the reaction Co(EtCp)2* → Co(cyclo[C(CHCH3)CHCHCHCH])(EtCp)* + H* on Si-terminated CoSi2(111) precovered with 8.1 H per nm² (slab cell with a surface area of 1.49 nm²) was studied in rev-vdW-DF2 (remark: this method missed its lab check on clean surfaces' barriers; the layer has a lower arrangement that the search missed), where its Ea from the adsorbed reactant equals 1.26 eV.

the reaction Ru(hfac)2(CO)2* → Ru(CF3C(O)CC(CF3)O)(hfac)(CO)2* + H* on Ru(0001) precovered with 5.0 O per nm² (1.59 nm² cell, hfac: hexafluoroacetylacetonate) was studied in rev-vdW-DF2 (remark: this method missed its lab check on clean surfaces' barriers; the barrier may be too high, as the path starts above the reactants' lowest state), where its Ea from the adsorbed reactant equals 1.37 eV and its transition-state energy relative to that on the clean surface, both referenced to the gas phase equals 1.27 eV.

the reaction Al(CH3CH(CH2)CH3)2(iPr-amd)* → Al(CH3CH(CH2)CH3)(iPr-amd)* + CH3CH(CH2)CH3* on Al/Cu-terminated η2-CuAl(001) (axes b < c < a) (iPr-amd: N,N'-diisopropylacetamidinate) was studied in r2SCAN+rVV10//rev-vdW-DF2 (remark: the same calculation in rev-vdW-DF2 missed its lab check), where its Ea from the adsorbed reactant equals 0.15 eV and its transition-state level on the energy profile, with the gas-phase reactant as zero equals -1.29 eV.

the SiH3N(CH3)2* → SiH2N(CH3)2* + H* reaction on CO-precovered (6.2 CO/nm²) RuSi(110) of CsCl type with Ru/Si termination (slab cell with a surface area of 0.97 nm²) was studied in r2SCAN+rVV10//rev-vdW-DF2 (remark: the same calculation in rev-vdW-DF2 missed its lab check on clean surfaces' barriers; the surface itself rearranges; an adsorbed state may be short-lived), where its Ea from the adsorbed reactant equals 0.64 eV.

Within optB88-vdW//rev-vdW-DF2, the surface reaction Ta(HI)(NH)I4* → Ta(NH)I4* + HI* on the N termination of ε-phase TaN(10-11) (remark: the same calculation in rev-vdW-DF2 missed its lab check; further bonds break past the saddle) is found to have an Ea from the adsorbed reactant of 0.01 eV.

Within rev-vdW-DF2, bond scission in Ta(CH3)3Cl2* giving Ta(CH3)2Cl2* and CH3* on the Al-terminated (110) facet of Al3Ta bearing 17.2 Al adatoms per nm² (slab cell with a surface area of 1.4 nm²) (remark: this method missed its lab check on clean surfaces' barriers; DFT didn't follow the whole path) is found to have an Ea from the adsorbed reactant of 0.67 eV and a transition-state level on the energy profile, with the gas-phase reactant as zero of 0.18 eV.

the reaction SiH2Cl2* → SiHCl2* + H* on Si-terminated NbSi2(10-12) precovered with 13.7 Si per nm² (1.53 nm² cell) was studied in optB88-vdW//rev-vdW-DF2 (remark: the same calculation in rev-vdW-DF2 missed its lab check on clean surfaces' barriers; the layer has a lower arrangement that the search missed; the surface itself rearranges), where its Ea from the adsorbed reactant equals 0.66 eV and its transition-state level on the energy profile, with the gas-phase reactant as zero equals 0.12 eV.

the reaction AlH(CH3)2* → Al(CH3)2* + H* on Al-terminated RuAl(100) precovered with 2.5 acac per nm² (1.61 nm² cell, acac: acetylacetonate) was studied in r2SCAN+rVV10//rev-vdW-DF2 (remark: the same calculation in rev-vdW-DF2 missed its lab check on clean surfaces' barriers; the barrier may be too high, as the path starts above the reactants' lowest state; the layer rearranges into a higher form than its reference, and a lower one may exist), where its Ea from the adsorbed reactant equals 1.83 eV, its reverse reaction barrier with respect to separately adsorbed products equals 1.54 eV and its transition-state level on the energy profile, with the gas-phase reactant as zero equals -0.13 eV.

the reaction Si3H8* → SiH3SiH2* + SiH3* on Co/Si-terminated CoSi(100) precovered with 3.4 CH2CHCH2 per nm² (1.17 nm² cell) was studied in r2SCAN+rVV10//rev-vdW-DF2 (remark: the same calculation in rev-vdW-DF2 missed its lab check on clean surfaces' barriers; the layer rearranges into a higher form than its reference, and a lower one may exist; it may split as it lands; the barrier may be far too high, as the path may not begin at the reactant's lowest pose; a lower path, on which other bonds change too, may exist; the slab's lower magnetic state isn't used), where its Ea from the adsorbed reactant equals 2.51 eV.

Within rev-vdW-DF2, the reaction H2* → 2 H* on Al/Rh-terminated RhAl(110) precovered with 15.8 Al per nm² (slab cell with a surface area of 1.01 nm²) (remark: this method missed its lab check on clean surfaces' barriers; the surface itself rearranges) is found to have an Ea from the adsorbed reactant of 0.88 eV, a reverse reaction barrier with respect to separately adsorbed products of 1.08 eV and a transition-state level on the energy profile, with the gas-phase reactant as zero of 0.83 eV.

the decomposition of surface-bound MoOF4 to surface-bound MoF4 and O on Mo(110) already carrying 10.7 O adatoms per nm² (slab cell with a surface area of 1.12 nm²) was studied in r2SCAN+rVV10//rev-vdW-DF2 (remark: the same calculation in rev-vdW-DF2 missed its lab check on clean surfaces' barriers; the layer rearranges into a higher form than its reference, and a lower one may exist; an adsorbed state may be short-lived; the layer has a lower arrangement that the search missed), where its Ea from the adsorbed reactant equals 0.87 eV.

Within rev-vdW-DF2, splitting of chemisorbed PH2 into adsorbed PH and a hydrogen adatom on Al-terminated NiAl(100) (remark: this method missed its lab check) is found to have an Ea from the adsorbed reactant of 0.66 eV.